First-principles data

hcp platinum(10-10) surface, slab thickness = 12.0 Å
functional: DFT (LDA)
near-Fermi-level density of states (DOS, window half-width ≈ 0.4 eV): 1.283 states/eV per atom

BaIn4Si3 (space group P4/mmm, #123), neutral silicon-site vacancy (VSi) (5-fold site), 32 atoms per supercell
functional: DFT-PBE
near-Fermi-level density of states (DOS, window half-width ≈ 0.4 eV): 0.480 states/eV per atom

KMnP (space group P4/nmm), Rb substituting for K, under -1.5% of biaxial strain in the (001) plane, 12.5% Rb
functional: DFT-PBE
remark: not the ground state
near-Fermi-level density of states (DOS, window half-width ≈ 0.4 eV): 0.690 states/eV per atom
spin polarisation in the vicinity of the Fermi level: -35.31 %
net spin magnetisation per cell: 13.04 μ_B
largest on-site spin moment: 1.726 μ_B

Ti6BGa2 (space group P-62m, #189)
functional: DFT-r2SCAN
near-Fermi-level density of states (DOS, window half-width ≈ 0.4 eV): 0.921 states/eV per atom

Au5CuSn6 (space group C2/m), neutral Sn vacancy (next to 4 Au and 2 Cu), 36-atom cell
functional: DFT-PBEsol
near-Fermi-level density of states (DOS, window half-width ≈ 0.4 eV): 0.389 states/eV per atom

HfNbCN (space group P4/mmm, #123), phosphorus at the carbon position (PC), 25% P doping
functional: revPBE
near-Fermi-level density of states (DOS, window half-width ≈ 0.4 eV): 0.286 states/eV per atom

vanadium nitride (VN) (space group P6_3/mmc, #194), oxygen at the nitrogen position (O_N), 5.56% O doping
functional: DFT-r2SCAN
near-Fermi-level density of states (DOS, window half-width ≈ 0.4 eV): 0.304 states/eV per atom

ordered ZrSe0.5Te1.5 (space group P3m1, #156)
functional: PBE+D3(BJ)
near-Fermi-level density of states (DOS, window half-width ≈ 0.4 eV): 0.307 states/eV per atom

ZrPtSe3Te (space group P3m1, #156), neutral interstitial zirconium (Zr_i), 24 atoms per supercell
functional: r2SCAN+rVV10
near-Fermi-level density of states (DOS, window half-width ≈ 0.4 eV): 0.454 states/eV per atom

PtCuAl2 (space group P4/mmm, #123)
functional: DFT-PBEsol
near-Fermi-level density of states (DOS, window half-width ≈ 0.4 eV): 0.256 states/eV per atom

Fe2AlB2 MAB phase, neutral antisite aluminum on the iron sublattice (AlFe), 25 atoms per supercell
functional: rSCAN
near-Fermi-level density of states (DOS, window half-width ≈ 0.4 eV): 0.229 states/eV per atom
spin polarisation in the vicinity of the Fermi level: 0.82 %
net spin magnetisation per cell: 13.07 μ_B
largest on-site spin moment: 1.603 μ_B

Au2In3Sn (space group R-3m, #166)
functional: DFT-PBE
near-Fermi-level density of states (DOS, window half-width ≈ 0.4 eV): 0.337 states/eV per atom

Ni2AgSn (space group R-3m, #166), copper at the silver position (CuAg), +1.6% equibiaxial strain parallel to (111), Cu doping level 25%
functional: DFT-PBEsol
near-Fermi-level density of states (DOS, window half-width ≈ 0.4 eV): 0.630 states/eV per atom

Ag6InSn (space group Pmm2, #25), neutral silver-site vacancy (VAg) (site 4 of 4), 32 atoms per supercell
functional: r2SCAN+D3(BJ)-ATM
near-Fermi-level density of states (DOS, window half-width ≈ 0.4 eV): 0.288 states/eV per atom

SnSi3 (space group P1)
functional: DFT-PBEsol
near-Fermi-level density of states (DOS, window half-width ≈ 0.4 eV): 0.137 states/eV per atom
alloy formation energy referenced to the R-3 phases of silicon and tin: 87.52 meV atom⁻¹

ScTaC2 (space group R-3m, #166)
functional: DFT-PBE
near-Fermi-level density of states (DOS, window half-width ≈ 0.4 eV): 0.161 states/eV per atom

Ni4Co3Pt (space group P4/mmm, #123), copper at the nickel position (CuNi) (next to 4 Co, 4 Ni and 4 Pt), 25% Cu doping
functional: WC
near-Fermi-level density of states (DOS, window half-width ≈ 0.4 eV): 1.187 states/eV per atom
spin polarisation in the vicinity of the Fermi level: -62.27 %
net spin magnetisation per cell: 7.085 μ_B
largest on-site spin moment: 1.748 μ_B

iron (Fe) (space group Fm-3m, #225)
functional: DFT-PBE
near-Fermi-level density of states (DOS, window half-width ≈ 0.4 eV): 1.605 states/eV per atom

Co4NiSi10 (space group P-1, #2)
functional: DFT-PBE
near-Fermi-level density of states (DOS, window half-width ≈ 0.4 eV): 0.292 states/eV per atom

NbMo3S5Se3 (space group P3m1, #156), neutral selenium-site vacancy (VSe) (site 1 of 3), 36 atoms per supercell
functional: GFN1-xTB (tight binding)
near-Fermi-level density of states (DOS, window half-width ≈ 0.4 eV): 0.334 states/eV per atom

Ru9Rh (space group P-6m2, #187), palladium at the ruthenium position (PdRu) (site 4 of 5), 11.1% Pd doping
functional: DFT-PBEsol
near-Fermi-level density of states (DOS, window half-width ≈ 0.4 eV): 0.918 states/eV per atom

B2 ScRu (space group Pm-3m), Zr substituting for Sc, 25% Zr
functional: DFT-PBE
near-Fermi-level density of states (DOS, window half-width ≈ 0.4 eV): 0.666 states/eV per atom

Ti3CN2 (space group C2/m, #12)
functional: DFT-r2SCAN
near-Fermi-level density of states (DOS, window half-width ≈ 0.4 eV): 0.346 states/eV per atom

GeIn2Te4, neutral germanium-site vacancy (VGe) in a sheet, 28 atoms per supercell
functional: DFT (LDA)
near-Fermi-level density of states (DOS, window half-width ≈ 0.4 eV): 0.588 states/eV per atom

ordered AgAsS1.5TeSe0.5 (space group Cm, #8)
functional: DFT-r2SCAN
near-Fermi-level density of states (DOS, window half-width ≈ 0.4 eV): 0.300 states/eV per atom

InB2P2As (space group I-4m2)
functional: DFT-PBEsol
near-Fermi-level density of states (DOS, window half-width ≈ 0.4 eV): 0.071 states/eV per atom

Cr3Si-type triniobium aluminide
functional: WC
near-Fermi-level density of states (DOS, window half-width ≈ 0.4 eV): 1.290 states/eV per atom

rutile ruthenium dioxide, fluorine at the oxygen position (FO), 1 out of 16
functional: DFT-PBEsol
near-Fermi-level density of states (DOS, window half-width ≈ 0.4 eV): 0.622 states/eV per atom

Si7C (space group P-43m, #215), nitrogen at the silicon position (NSi) (next to 1 C), 1 out of 28
functional: GFN1-xTB (tight binding)
near-Fermi-level density of states (DOS, window half-width ≈ 0.4 eV): 0.219 states/eV per atom

ordered W0.5Mo0.5N (space group Pmm2, #25), vanadium at the tungsten position, 1 out of 8
functional: DFT-PBE
near-Fermi-level density of states (DOS, window half-width ≈ 0.4 eV): 0.545 states/eV per atom

Ag6ZnIn (space group P4/mmm, #123), neutral indium-site vacancy (VIn), 32 atoms per supercell
functional: DFT-PBEsol
near-Fermi-level density of states (DOS, window half-width ≈ 0.4 eV): 0.294 states/eV per atom

HfNi5 (space group F-43m)
functional: SCAN
remark: doubtful
near-Fermi-level density of states (DOS, window half-width ≈ 0.4 eV): 0.976 states/eV per atom